r2SCAN ΔSCF on r2SCAN+rVV10 geometries predicts that a surface Ru atom (bonded to 9 Ru, and to W of the adsorbate; level with the adsorbate-free surface's top heavy atom) beside the adsorbed product of the step WF6 → WF5* + F* on adsorbate-free Ru(0001) (0.99 nm⁻² coverage) (remark: its lab check passed, but had no case like this; the product may have lower forms) has a Ru 3d5/2 core-level binding energy (CLBE, Fermi-level reference, aligned to one measured peak) of 279.83 eV, a Ru 3d5/2 binding energy shift relative to the substrate peak of -0.17 eV, a Ru 3d5/2 core-level shift excluding final-state screening, relative to the same line of the substrate of -0.38 eV and a Ru 3d5/2 XPS shift due to final-state effects, measured from the substrate's own peak of 0.21 eV.